DFT results

The reaction HCl(g) → HCl(surface, split or whole) on amorphous Si2N2O with 1.7 NH2, 3.4 OH and 3.4 NH per nm², after adsorbing 6.8 HCl per nm² (1.18 nm² cell) was studied in HSE06//r2SCAN+rVV10 (remark: not checked against measurements; a rebuilt layer, which a real surface needn't reach; its edge-sharing tetrahedra may be unusually reactive; one patch of a glass that a learned potential made; the starting surface has a lower form), where its mean ΔE_rxn from zero up to this coverage equals -0.89 eV and its mean ΔE_rxn from 5.1 nm⁻² up to this coverage equals -0.52 eV. I elimination from adsorbed SiH2I2 to adsorbed SiH2I on Si-terminated PtSi(011) (lattice axes b < a < c) carrying 5.1 F/nm² (1.58 nm² cell) was studied in r2SCAN+rVV10//rev-vdW-DF2 (remark: the same calculation in rev-vdW-DF2 missed its lab check on clean surfaces' barriers; the barrier may be too high, as the path starts above the reactants' lowest state; the surface itself rearranges; the layer rearranges into a higher form than its reference, and a lower one may exist; it binds differently on the clean surface), where its coverage-induced shift of the transition-state energy from its clean-surface value, both relative to the gas phase equals 1.21 eV. One impact of a neutral 50 eV Ar atom on H-terminated Si(100)-(2×1) (one H per dimer atom) (incident at 55° from the normal, on a line that passes 1.07 Å from H 1.4 Å above the top and 1.85 Å from Si at the top, slab at 0 K, depths below the host's highest atom, negative above it) was studied in r2SCAN molecular dynamics (remark: one trajectory, not a mean), where its projectile depth at 27.7 fs equals -0.76 angstrom, its projectile depth at 32.4 fs equals -0.45 angstrom, its projectile depth at 41 fs equals -0.08 angstrom, its projectile depth at 53.2 fs equals 0.16 angstrom, its projectile depth at 96.1 fs equals 0.14 angstrom and its projectile depth at 134.6 fs equals -1.12 angstrom. Within harmonic transition-state theory on rev-vdW-DF2, the reaction O2* → 2 O* on Ru(0001) precovered with 9.8 CO per nm² (1.02 nm² cell) (remark: this method missed its lab check on clean surfaces' barriers; any barrier to entering the layer is left out) is found to have a log10 of the reactive sticking coefficient at 300 °C, neglecting site blocking by the layer of 0.0. threefold-coordinated Si atom bonded to two Si and one O, close to the Al2O3/Si(001) interface (0.6 Å into the Si from interface 1, the upper (001) face of Si against Al2O3, total charge 0, reaction: among the atoms of Si-H + HCl, a step that breaks Si-H and O-H and forms Si-Cl, Al-O and H-H) was studied in r2SCAN+rVV10 (remark: one path at one site in one model; a more direct path may be much lower; the products have a lower arrangement; not checked against measurements), where its barrier height for the reverse reaction equals 0.64 eV. The reaction W(CO)6 → W(CO)5* + CO (neutral ligand's displacement) on hydroxyl-covered α-Al2O3(0001) surface bearing 15.3 bridging OH groups nm⁻² (1.37 nm² cell) was studied in r2SCAN+rVV10 (remark: not checked against measurements; a lower path may exist), where its activation energy with respect to the adsorbed reactant equals 1.64 eV, its transition-state energy relative to the separated reactants equals 1.19 eV, its backward barrier from the adsorbed products equals 0.80 eV and its overall activation energy, largest rise from any state to a later one, with desorption included equals 1.64 eV. Within LAK on r2SCAN geometries, a Zn atom (bonded to 5 O at 2.01 to 2.36 Å) in amorphous mixed oxide of indium, gallium and zinc in the atomic proportions 1:3:6 (defect-free, quenched sample 5) (remark: such values missed their lab check; a learned potential made the glass) is found to have a ⁶⁷Zn C_Q of 16.9 MHz. Within r2SCAN+rVV10 on r2SCAN geometries, cleavage through a sheet of Fe on Rh sites in the (111) plane of Rh [Fm-3m] (4.0 Fe per nm² or 1 per 4 primitive cells of the plane, neutral cell, cut between atomic planes 2.19 Å apart) (remark: not checked against measurements; r2SCAN probably overstates the clean faces' magnetism) is found to have a change in unrelaxed cleavage energy per Fe atom with respect to the pristine crystal of -0.01 eV, a rigid-block cohesive strength estimated at the separation of maximum traction in r2SCAN of 36.3 GPa and a relative change in cohesive strength vs. the pure crystal (estimated at the r2SCAN peak-stress separation) of -2.1 %.